We ran rev-vdW-DF2//r2SCAN+rVV10 on the reaction AcOH → OAc* + H* (by O-H scission, with further changes of bonds; AcOH = acetic acid) on bare TiSi$_{2}$ (C54) (001) (1.57 nm² of surface per supercell) (remark: r2SCAN+rVV10 missed its lab check on barriers; includes a rearrangement of the surface; its electronic state is in doubt; other bonds change too; the slab has a lower form) and found that its activation barrier from the adsorbed state is 0.81 eV.
We ran rev-vdW-DF2//r2SCAN+rVV10 on the reaction P (second layer) + Si (top layer) → P (top layer) + Si (second layer) (direct exchange between the top two layers; the two bonded atoms swap places directly, with no adatom or vacancy to help) on clean Si(001)-2x1 with its in-plane lattice constant changed by +1.5% (slab model with a 2.44 nm² lateral cell) (remark: not checked against measurements; a bare dimer is flat rather than buckled in some state; a higher saddle may lie on the way; its electronic state is in doubt; on this stretched face a flat dimer may be lower) and found that its barrier height is 1.36 eV, its reverse activation energy is 1.92 eV and its effective energy barrier (largest climb from any state to any later state on the path) is 1.41 eV.
We ran HSE06-D3(BJ)//r2SCAN+rVV10 on the reaction O-H* + SiMe3(NC4H8) → O-SiMe3* + pyrrolidine (first ligand exchange) on α-cristobalite SiO2(101) with 4.9 single silanols per nm² (1.63 nm² cell) (remark: r2SCAN+rVV10 missed its lab check on barriers; a higher saddle may lie on the way; a lower path may exist) and found that its activation energy from the adsorbed state is 0.54 eV and its transition-state energy relative to the separated reactants is -0.57 eV.
When the reaction GeH4(g) + H* → GeH3* + H2(g) (exchange with a surface group; the molecule's Ge atom gives one of its own H atoms to the leaving group, and takes the surface's) at a surface Ge atom next to Si on Si(001)-(2×1)-H surface (slab model with a 2.36 nm² lateral cell) is calculated with RPBE//r2SCAN+rVV10 (remark: not checked against measurements), the activation energy from the adsorbed state is 1.99 eV, the transition-state energy relative to the separated reactants is 2.17 eV, the ΔE‡_rev (adsorbed products) is 2.40 eV and the overall barrier height, largest energy difference between any state and a later, higher one, counting desorption is 2.17 eV.
When the reaction BuCCH → C6H9* + H* (by C-H scission, with the H going to the surface's N; BuCCH = 1-hexyne) on TiN (100), bare (1.16 nm² of surface per supercell) is calculated with r2SCAN+rVV10 (remark: this method missed its lab check on barriers), the activation barrier from the adsorbed state is 1.16 eV and the transition-state energy relative to the separated reactants is -0.02 eV.
When the reaction HfCl4 → HfCl3* + Cl* (dissociative adsorption) on bare Ru(0001) (1.01 nm² cell) is calculated with RPBE//r2SCAN+rVV10 (remark: r2SCAN+rVV10 missed its lab check on barriers), the activation energy from the adsorbed state is 0.11 eV, the transition-state energy relative to the separated reactants is -0.49 eV and the reverse activation energy is 0.04 eV.
When the etch step (*Si)3Si• + CH3Cl(g) → (*Si)3SiCl + CH3(g) (the dangling bond taking Cl from CH3Cl) on Si(111) with a monolayer of H (one on each outermost Si atom) (simulation box with 1.15 nm² in-plane area) is calculated with rev-vdW-DF2//r2SCAN+rVV10 (remark: r2SCAN+rVV10 missed its lab check on barriers; semilocal DFT tends to lower or remove radicals' barriers), the activation energy from the adsorbed state is 0.22 eV, the transition-state energy relative to the separated reactants is -0.01 eV, the ΔE‡_rev (adsorbed products → TS) is 0.47 eV and the overall activation barrier including desorption (largest uphill energy difference from any state to a later one) is 0.22 eV.
When the reaction O-H* + SiMe3(NMe2) → O-SiMe3* + HNMe2 (first ligand exchange) on a-Al$_{2}$O$_{3}$ with 7.2 OH/nm² (slab model with a 1.11 nm² lateral cell) is calculated with rev-vdW-DF2//r2SCAN+rVV10 (remark: r2SCAN+rVV10 missed its lab check on barriers; one patch of a glass that a learned potential made; the barrier may be largely the molecule's release from another site; the saddle may be that of another motion), the activation energy from the adsorbed state is 0.71 eV, the transition-state energy relative to the separated reactants is -0.30 eV, the ΔE‡_rev (adsorbed products) is 1.28 eV and the overall barrier height, largest energy difference between any state and a later, higher one, counting desorption is 0.72 eV.
When the etch step NF3(g) → F (on 1 Re) + NF2 (on 1 Re) (NF3 breaking its N-F bond) on pristine Re(0001) surface (periodic surface cell, 1.05 nm² in area) is calculated with r2SCAN+rVV10 (remark: not checked against measurements), the activation energy from the adsorbed state is 0.04 eV, the transition-state energy relative to the separated reactants is -0.57 eV, the reverse activation energy is 2.55 eV and the overall activation barrier (maximum energy increase from any state to a subsequent one) is 0.04 eV.
We ran rev-vdW-DF2 on r2SCAN+rVV10 geometries on the reaction Si-O + H2O → Si-OH + H-O of one molecule with one Si-O bond in Na$_{2}$Si$_{2}$O$_{5}$ in the amorphous state (at the bond with the lowest TS energy found) (remark: barely checked against measurements; a learned potential made the glass; probably about 0.2 eV too low, to judge by coupled cluster on molecules; the search is unsure in glasses with a metal; the attacked bond doesn't fully break; includes the molecule's move from another atom, where it may react more easily) and found that its activation energy E$_{a}$ from the lowest-energy pre-reaction state at the bond is 0.66 eV.
When the reaction O-H* + HfCl4 → O-HfCl3* + HCl on amorphous Si$_{2}$N$_{2}$O substrate exposing 1.7 NH$_{2}$, 3.4 OH and 3.4 NH sites per square nanometer (1.18 nm² of surface per supercell) is calculated with rev-vdW-DF2//r2SCAN+rVV10 (remark: r2SCAN+rVV10 missed its lab check on barriers; includes a surface proton's move; its edge-sharing tetrahedra may be unusually reactive; one patch of a glass that a learned potential made; the saddle may be that of another motion; the slab has a lower form), the activation barrier from the adsorbed state is 0.92 eV.
We ran r2SCAN+rVV10 on the reaction Ru(CO)3(tmm·H)* + H2 → RuH(CO)3* + tmm·H2 on amorphous TiO$_{2}$ surface with 4.1 OH groups per nm² after Ru(tmm)(CO)$_{3}$ reacts with O-H* to form O-Ru(CO)$_{3}$(tmm·H)* (1.46 nm² of surface per supercell) (remark: not checked against measurements; one patch of a glass that a learned potential made) and found that its activation barrier from the adsorbed state is 1.34 eV, its transition-state energy relative to the separated reactants is 1.23 eV, its reaction energy from the separated reactants to the adsorbed products is -0.77 eV, its ΔE$_{rxn}$ (separated reactants → separated products) is 0.86 eV, its reaction energy including product desorption, relative to the separated reactants, with the surface annealed is 0.28 eV and its E$_{des}$ of the gaseous product is 1.63 eV.